According to HSE06 hybrid DFT, H_i defect in amorphous Sn-Zn oxide, cation ratio Sn:Zn = 1:2 (site-averaged, E_F at the CBM, relative to ½H2) (remark: a learned potential made the glass; not checked against measurements) has an E^f (q = +1) of -0.72 eV.

According to PBEsol ΔSCF on HSE06 geometries, a Hf atom (bonded to 1 H at 1.97 Å, 5 O at 1.98 to 2.36 Å and 1 Si at 2.79 Å; bonded to the added H; 1.3 Å into the amorphous HfO2 from the interface) at an O vacancy with added H (charge -1; 1.6 Å into the amorphous HfO2 from the interface) in a stack of a-HfO2/a-SiO2 stack (remark: atoms' shifts narrowly missed their lab check; one small model of the interface; includes a wider rearrangement of the stack; atoms move off their sites; the frozen core made Hf's shifts 21% too large in test molecules) has a ΔBE(Hf 4f) vs. the interior mean of defect-free amorphous HfO2 of -0.82 eV, an initial-state term of the Hf 4f XPS chemical shift, measured from the mean peak position within the amorphous HfO2 layer of the model without the defect of -0.68 eV and a Hf 4f binding energy shift arising from final-state effects, relative to the average line inside the amorphous HfO2 in the absence of the defect of -0.14 eV.

At the DLPNO-CCSD(T)/CBS//B3LYP-D4 plus ωB97M-V/SMD solvation level, the arsenic-doped silicon cluster model SiH2(OH)–AsH2 undergoing Si–As bond cleavage by NH2O⁻ (aq) (3 additional explicit water molecules, 1 M etchant, associative mechanism) (remark: this method missed its lab check) shows a maximum Gibbs energy rise from the reactants or any minimum to a later transition state at 25 °C of 39.0 kJ mol⁻¹ and a log₁₀(k_TST/s⁻¹) per bond (25 °C, [etchant] = 1 M) of 6.0.

At the DFT (PBEsol) level, Pt on Ga's site in zinc-blende GaAs (F-43m) (charge +1) (remark: rough, as its electronic state depends on the k-points) shows a Pt-As bond length (4 nearest As atoms) of 2.41 angstrom.

At the RPBE//rev-vdW-DF2 level, HI on the (0001) surface of ruthenium precovered with 2.0 CH2CHCHCH2 species per nm² (1.02 nm² of surface per periodic cell) (remark: the same calculation in rev-vdW-DF2 missed its lab check on clean surfaces; an adsorbed state may be short-lived) shows a change in adsorption energy relative to the clean surface (positive = weaker binding) of 0.23 eV.

According to r2SCAN meta-GGA, the Rh(Mg) defect in ordered Mg0.25Zn0.75Se (P-43m) (alloy with an ordered atomic arrangement) (remark: the spin is unsure) has an unpaired-spin count for q = +2 of 1, an unpaired-spin count for q = +1 of 2, an unpaired-spin count for q = 0 of 3, an unpaired-spin count for q = -1 of 2, a Rh site-projected magnetic moment inside the PAW augmentation sphere, defect charge +2 of 0.55 Bohr magnetons and a Rh site-projected magnetic moment inside the PAW augmentation sphere, defect charge +1 of 1.23 Bohr magnetons.

At the r²SCAN+rVV10 level, a loss peak (mostly the O-H stretch of hydrogen-bonded OH bonded to Hf and Si) in the infrared difference spectrum (after less before, reacting groups only, field normal to the surface, 20 cm-1 line width) of the step O-HfBr3* + H2S → O-HfBr2(SH)* + HBr (earlier: HfBr4 binds at O-H and loses Br as HBr) on α-cristobalite SiO2(101) with 4.9 single silanols per nm² (1.6 nm² cell) (remark: such values missed their lab check in r2SCAN+rVV10; the product may have lower forms) shows a vibrational frequency in the harmonic approximation of 3511 1/cm.

According to ωB97M-V/C-PCM//B3LYP-D4, water attack on the Si(NH2)2-NH Si-N bond of the cyclic silicon nitride cluster Si(NH2)2NH(SiH2NH)3 in aqueous solution (in neat water with 3 additional explicit waters, associative route) (remark: this method missed its lab check) has a G_rel of the 4th TS (Si–N bond-breaking step, 25 °C, separated reactants as reference) of 44.2 kJ mol⁻¹ and a ΔG(separated reactants → product complex) at 25 °C of -20.7 kJ mol⁻¹.